Compound; Symmetry; Case; Method; Remark; Calculated band gap [eV]; lab value
TlSrF3; Pm-3m; on the lattice of TlYbF3; HSE; doubtful: two programs disagree under PBEsol; 5.70; -
Pd2FeSe2; Ibam; uniaxial strain ε = -2.4% along [010]; r²SCAN; -; 0.00; -
CoAu5; Cmmm; -; LDA; -; 0.00; -
B7N3P3As; Imm2; -; M06; -; 2.24; -
AlCuPtRu; F-43m; -; rVV10; -; 0.00; -
chalcopyrite AlAgSe2; -; uniaxial strain ε = +1.6% along [110]; HSE; -; 2.34; unstrained AlAgSe2 (chalcopyrite, I-42d): band gap 2.55 eV
Cd5HgS3Te3; Cm; -1.6% biaxial strain in the (001) plane; GGA-PBEsol; doubtful: the gap is so narrow that the bands may be crossed or inverted; 0.14; -
NaCN; Cc; pressurized to 0.5 GPa; GGA-PBEsol; -; 4.80; -
Ag4Au5Mn; P2/m; -; r²SCAN; not the ground state; 0.00; -
NpAsS; P4/nmm; -; HISS; -; 0.00; -
Co5Al; P-62m; -; MS-PBEl; -; 0.00; -
PtMn5; Cmmm; -; r²SCAN; -; 0.00; -
HfV2CrN4; Cmmm; on the lattice of TiV2CrN4; GGA-PBEsol; doubtful; 0.00; -
NiIrMo2Si2; F-43m; pressurized to 2 GPa; TM; -; 0.00; -
Sr3Mg2Ag2Bi4; P-3m1; +2.4% biaxial strain in the (0001) plane; SCAN0; -; 0.56; -
In3Se4; R-3m; -2.4% uniaxial strain along [1-100]; HSE12s; -; 0.00; In3Se4 (phase not stated): optical gap 0.55 eV (approximate, self-doped n-type)
cubic NbNaO3; -; pressurized to 2 GPa; HSE; -; 3.04; NbNaO3 (cubic, Pm-3m) at ambient pressure: optical gap 3.29 eV (powder, polymerised gel synthesis, UV-visible absorption)
S; R-3m; pressurized to 1.5 GPa; optB88-vdW; -; 0.00; S (orthorhombic, Fddd) at ambient pressure: band gap 2.6 eV
Fr2TeCl6; Fm-3m; biaxially strained by +1.6% in the (110) plane; HSE; -; 3.62; -
PbNb2; I4/mmm; -; MS0; -; 0.00; -
C20H20AsF6O4S12; P-1; pressurized to 4 GPa; HSE06+D3(BJ); -; 0.00; -
Ni2PtCoSi4; Pm; +2% uniaxial deformation along [100], cell otherwise fixed; GGA-PBEsol; -; 0.00; -
CaLaCu2Pb2; P-3m1; -; HSE; -; 0.00; -
Co3FeHf2; P63/mmc; -; PBEsol+DMFT; -; 0.00; -
Ga2Al2As3Sb; P3m1; -; HISS; -; 0.98; -
SnInNaTe4; I-4; -; HSE; -; 2.08; -
SiP2O6F2; P-3; under biaxial strain of +1.5% in the (0001) plane, other dimensions fixed; rev-vdW-DF2; -; 6.06; -
CoGe2; P42/mnm; +3% biaxial strain in the (001) plane; r2SCAN+SOC; -; 0.00; unstrained CoGe2 (phase not stated): band gap 0 eV (metallic, no gap)
TaVS4; P2/c; -; r2SCAN+SOC; -; 0.00; -
Fe2La3O7; I4/mmm; -; r2SCAN-L; -; 0.00; -
Na2CdSiSeS3; Cm; -; SOGGA11-X; -; 5.10; -
GaAlTe2; P4/nmm; under biaxial strain of -1.5% in the (001) plane, other dimensions fixed; HSE; -; 0.00; -